## Cl-covered Si(001)-2×1, neutral Ge atom on Si's site, 2.36 nm² cell
r²SCAN+rVV10 results
mean bond distance from Ge in the top atomic layer to neighbouring host atoms: 2.42 Å
⟨d(Ge–host)⟩ for Ge in atomic layer 2: 2.40 Å
mean length of the Ge atom's bonds to the host (in the third atomic layer (between the dimer rows)): 2.41 Å
mean length of the Ge atom's bonds to the host (in the third atomic layer (under a dimer row)): 2.38 Å
mean length of the Ge atom's bonds to the host (in the fourth atomic layer (between the dimer rows)): 2.41 Å
mean length of the Ge atom's bonds to the host (in the fourth atomic layer (under a dimer row)): 2.37 Å